Bi2 Po2 S1, 2D sheet; rev-vdW-DF2; ionization potential 5.1 eV